Simulation summary

- orthorhombic perovskite strontium zirconate (Pnma): DFT-PBEsol computed E$_g$^dir 3.788 eV
- ordered InP$_{0.5}$As$_{0.5}$ (P-4m2): hybrid DFT (HSE06) computed E$_g$^dir 0.659 eV